| crystal | space group | system | experimental value | method | remark | result |
|---|---|---|---|---|---|---|
| Sc2Re | Pm | - | - | r²SCAN | the magnetic order is undecided | max. atomic moment 0.47 μB; magnetic polarization J 0.16 T; spin polarization ratio at the Fermi energy (absolute value) 3 %; energy change from FM to the most stable non-FM ordering 0.0 meV per magnetic atom |
| Zn3InAlN4 | I-4m2 | - | - | r²SCAN | - | cell volume per atom 14 A^3/atom |
| MgMnVO3 | P3m1 | - | - | r²SCAN | - | ρ_calc 4.95 g/cc; energy relative to competing phases 87 meV per atom; cohesive energy E_c 5.37 eV/atom |
| Na19Sm13Bi8O40 | P1 | - | - | r2SCAN+rVV10 | - | orientationally averaged coefficient of linear thermal expansion α_L at 300 K from fully quasiharmonic r²SCAN calculations 5.8 ppm/°C; fraction of the positive contribution to thermal expansion canceled by modes with negative Grüneisen parameters at 300 K (r2SCAN) 19 % |
| AgInCr4Se8 | F-43m | - | Ag0.5In0.5Cr2Se4 (alloy): Curie temperature = 50 K | HSE06 fit to orders, Monte Carlo | - | Curie temperature from HSE06 energy mapping 173 K |
| HfSbPS6 | P-1 | - | - | r2SCAN+rVV10 | - | formation energy per atom -0.8 eV/atom |
| FeSeF7 | P2_1 | - | - | r2SCAN+U+rVV10 | - | computed VBM–CBM gap 3.8 eV |
| Ag3PtSbTe4 | P63/mmc | - | - | r2SCAN+rVV10 | - | magnetic moment per atom 0.0 Bohr magnetons per atom |
| ZnAl14P16 | I-42m | - | - | r²SCAN | - | cell volume per atom 20 A^3/atom |
| YRhZnSi | Pmmm | - | - | r²SCAN | - | formation energy per atom -0.9 eV/atom |
| Fe2Re4O16(O2)·12H2O | P-1 | - | - | r2SCAN+rVV10 | - | magnetic moment per atom 0.0 Bohr magnetons per atom |
| CuNiO3 | R-3 | (0001) face | - | r²SCAN | - | vacuum work function 6.0 eV |
| La2Pd2S5 | C2/m | - | - | r2SCAN+rVV10 | - | ρ_calc 5.31 g/cc; energy relative to competing phases 165 meV per atom; cohesive energy E_c 5.10 eV/atom; N(E_F) 0.15 per eV per atom |
| Cu3O4 | P2_1/c | - | - | r²SCAN | - | bulk modulus 103 GPa |
| Fe2O(AsO4) | C2/c | - | - | r2SCAN+U | - | computed VBM–CBM gap 0.9 eV |
| La3Sc2AlO9 | P-1 | - | - | HSE06 | - | computed E_g^dir 5.91 eV |
| Mg13Cd3Zn2Ni3O21 | Cm | - | - | r2SCAN+U | the magnetic order is undecided | max. atomic moment 1.69 μB; magnetic polarization J 0.17 T; energy change from FM to the most stable non-FM ordering 0.0 meV per magnetic atom |
| Zr2VSi | I4/mmm | - | - | r²SCAN | - | formation energy per atom -0.3 eV/atom |
| MnGa2Si3 | P21/c | - | - | r²SCAN | - | cell volume per atom 14 A^3/atom |
| Sc2ZrFe2Ru4Sb3 | I4/mmm | - | - | PBEsol | - | modulus of rigidity (G) 97 GPa; modulus of elasticity 250 GPa |
| TiW2Co | Fm-3m | (100) surface | - | PBEsol | - | surface formation energy 2.7 J/m^2 |
| Bi3InIr4O14 | R-3m | (0001) face | - | r²SCAN | - | surface formation energy 1.4 J/m^2 |
| CoN2 | Pa-3 | - | - | r²SCAN | - | ρ_calc 6.23 g/cc; energy relative to competing phases 232 meV per atom; cohesive energy E_c 4.55 eV/atom; N(E_F) 0.52 per eV per atom |
| Mg2NF | R-3m | - | - | r²SCAN | - | relative energy of the chalcopyrite phase 120 meV per atom |